Calculated properties

Ga<sub>5</sub>MgO<sub>8</sub> in F-43m; r²SCAN; mean Bader basin volume (Mg) 5.3 Å³; mean Bader basin volume (Ga) 8.2 Å³; mean Bader basin volume (O) 12.9 Å³
YCo4Sn4Ge2 in I-42m; r²SCAN; mean Bader basin volume (Y) 15.1 Å³; mean Bader basin volume (Co) 13.5 Å³; mean Bader basin volume (Sn) 21.5 Å³; mean Bader basin volume (Ge) 18.1 Å³
Zn<sub>8</sub>Ag<sub>2</sub>Cu in C2/m; r²SCAN; mean Bader basin volume (Cu) 13.5 Å³; mean Bader basin volume (Ag) 17.5 Å³; mean Bader basin volume (Zn) 13.5 Å³
TaTlI<sub>6</sub> in C2/c; r²SCAN+rVV10; mean Bader basin volume (Tl) 30.5 Å³; mean Bader basin volume (Ta) 14.3 Å³; mean Bader basin volume (I) 44.9 Å³
SrZnVP<sub>2</sub>O<sub>8</sub> in P-1; r²SCAN+U; mean Bader basin volume (Sr) 17.2 Å³; mean Bader basin volume (Zn) 9.9 Å³; mean Bader basin volume (V) 10.1 Å³; mean Bader basin volume (P) 2.8 Å³; mean Bader basin volume (O) 14.3 Å³
AgRuLa<sub>3</sub> in Pnma; r²SCAN; mean Bader basin volume (La) 27.2 Å³; mean Bader basin volume (Ru) 30.7 Å³; mean Bader basin volume (Ag) 36.1 Å³
NaInSe<sub>2</sub>O<sub>8</sub> in C2/m; r²SCAN; mean Bader basin volume (Na) 8.9 Å³; mean Bader basin volume (In) 11.5 Å³; mean Bader basin volume (Se) 8.4 Å³; mean Bader basin volume (O) 16.4 Å³
Zn<sub>2</sub>Au<sub>3</sub>Ba in Cmcm; r²SCAN; mean Bader basin volume (Ba) 27.0 Å³; mean Bader basin volume (Au) 25.2 Å³; mean Bader basin volume (Zn) 13.8 Å³
K2LiAl3F12 in R-3m; r²SCAN; mean Bader basin volume (K) 22.9 Å³; mean Bader basin volume (Li) 3.0 Å³; mean Bader basin volume (Al) 3.0 Å³; mean Bader basin volume (F) 14.6 Å³
Bi<sub>2</sub>Au<sub>3</sub>Pd<sub>4</sub> in C2/m; r²SCAN; mean Bader basin volume (Pd) 16.9 Å³; mean Bader basin volume (Au) 19.2 Å³; mean Bader basin volume (Bi) 19.5 Å³
NiTi3Te6 in R-3; r²SCAN; mean Bader basin volume (Ni) 13.0 Å³; mean Bader basin volume (Ti) 11.2 Å³; mean Bader basin volume (Te) 33.2 Å³
Ag2Zn3F8 in C2/m; r²SCAN; mean Bader basin volume (Ag) 19.9 Å³; mean Bader basin volume (Zn) 8.6 Å³; mean Bader basin volume (F) 14.0 Å³
Y2Ni3PtAs4 in P-4m2; r²SCAN; mean Bader basin volume (Y) 15.2 Å³; mean Bader basin volume (Ni) 13.2 Å³; mean Bader basin volume (Pt) 20.9 Å³; mean Bader basin volume (As) 18.8 Å³
Cu<sub>3</sub>Pt<sub>2</sub>La in Cmmm; r²SCAN; mean Bader basin volume (La) 20.1 Å³; mean Bader basin volume (Pt) 21.0 Å³; mean Bader basin volume (Cu) 12.3 Å³
SrCs<sub>6</sub>I<sub>8</sub> in R-3; r²SCAN+rVV10; mean Bader basin volume (Cs) 40.1 Å³; mean Bader basin volume (Sr) 20.5 Å³; mean Bader basin volume (I) 57.9 Å³
Pd<sub>12</sub>FeMn<sub>3</sub> in P4/mmm; r²SCAN; mean Bader basin volume (Mn) 10.8 Å³; mean Bader basin volume (Fe) 10.7 Å³; mean Bader basin volume (Pd) 16.0 Å³
Pb<sub>3</sub>Sr<sub>5</sub>F in I4/mcm; r²SCAN; mean Bader basin volume (Sr) 22.7 Å³; mean Bader basin volume (Pb) 57.9 Å³; mean Bader basin volume (F) 16.7 Å³
La2Ni3PtP4 in P-4m2; r²SCAN; mean Bader basin volume (La) 19.2 Å³; mean Bader basin volume (Ni) 12.1 Å³; mean Bader basin volume (Pt) 19.0 Å³; mean Bader basin volume (P) 16.8 Å³
C<sub>4</sub>H<sub>14</sub>CdCl<sub>4</sub>N<sub>2</sub> in P2<sub>1</sub>/c; r²SCAN+rVV10; mean Bader basin volume (N) 12.7 Å³; mean Bader basin volume (H) 4.7 Å³; mean Bader basin volume (Cd) 15.9 Å³; mean Bader basin volume (C) 8.1 Å³; mean Bader basin volume (Cl) 30.7 Å³
Au5Sb4 in I4/m; r²SCAN+rVV10; mean Bader basin volume (Au) 26.1 Å³; mean Bader basin volume (Sb) 21.8 Å³
Cu2AuSn4 in R-3m; r²SCAN; mean Bader basin volume (Cu) 15.0 Å³; mean Bader basin volume (Au) 24.2 Å³; mean Bader basin volume (Sn) 23.6 Å³
ZnAg<sub>3</sub>Ca<sub>6</sub> in P2<sub>1</sub>/m; r²SCAN; mean Bader basin volume (Ca) 19.0 Å³; mean Bader basin volume (Ag) 49.4 Å³; mean Bader basin volume (Zn) 42.6 Å³
V2Mn in Cmcm; r²SCAN; mean Bader basin volume (V) 11.6 Å³; mean Bader basin volume (Mn) 14.6 Å³
SnScY in P4/nmm; r²SCAN; mean Bader basin volume (Y) 20.7 Å³; mean Bader basin volume (Sc) 15.5 Å³; mean Bader basin volume (Sn) 43.4 Å³
Hf<sub>3</sub>PTe<sub>3</sub> in I4<sub>1</sub>32; r²SCAN; mean Bader basin volume (Hf) 14.7 Å³; mean Bader basin volume (P) 23.7 Å³; mean Bader basin volume (Te) 34.8 Å³
RuRhNiO<sub>6</sub> in P-31c; r²SCAN+U; mean Bader basin volume (Ni) 8.9 Å³; mean Bader basin volume (Rh) 10.2 Å³; mean Bader basin volume (Ru) 9.8 Å³; mean Bader basin volume (O) 10.9 Å³
ordered Mg<sub>2.5</sub>Zn<sub>0.5</sub>Ag<sub>2</sub> in P4/mmm; r²SCAN; mean Bader basin volume (Mg) 6.3 Å³; mean Bader basin volume (Ag) 29.8 Å³; mean Bader basin volume (Zn) 28.1 Å³
Hg<sub>5</sub>Pd<sub>2</sub> in P4/mbm; r²SCAN; mean Bader basin volume (Pd) 17.3 Å³; mean Bader basin volume (Hg) 21.5 Å³
Cr<sub>2</sub>Mn<sub>3</sub>Ca<sub>2</sub>Ba<sub>7</sub>O<sub>20</sub> in C2/m; r²SCAN+U; mean Bader basin volume (Ba) 23.3 Å³; mean Bader basin volume (Ca) 11.1 Å³; mean Bader basin volume (Mn) 6.6 Å³; mean Bader basin volume (Cr) 7.6 Å³; mean Bader basin volume (O) 14.2 Å³
Al<sub>5</sub>Mn<sub>2</sub>Hf in I4/mmm; r²SCAN; mean Bader basin volume (Hf) 17.0 Å³; mean Bader basin volume (Mn) 16.4 Å³; mean Bader basin volume (Al) 14.3 Å³
Fe<sub>2</sub>La<sub>3</sub>Si<sub>7</sub> in Cmmm; r²SCAN; mean Bader basin volume (La) 20.4 Å³; mean Bader basin volume (Fe) 14.3 Å³; mean Bader basin volume (Si) 19.7 Å³
ScHBrCl in P6<sub>3</sub>mc; r²SCAN+rVV10; mean Bader basin volume (Sc) 9.6 Å³; mean Bader basin volume (H) 6.3 Å³; mean Bader basin volume (Br) 29.5 Å³; mean Bader basin volume (Cl) 26.5 Å³